{"compound": "TaWMoSi6", "space_group": "Fmm2", "method": "DFT (LDA)", "electronic DOS in a window of about ±0.2 eV centered on the Fermi energy [states/eV per atom]": 0.279}
{"compound": "YHBrI", "space_group": "#186", "method": "MACE-MPA-0+D3(BJ) (machine-learned potential)", "C44 [GPa]": 6.09, "VRH Poisson's ratio": 0.194}